Simulation summary

compound; space group; method; formation enthalpy [eV/atom]
PtCo₃Si₂; Pmc2₁; GGA-PBEsol; -0.5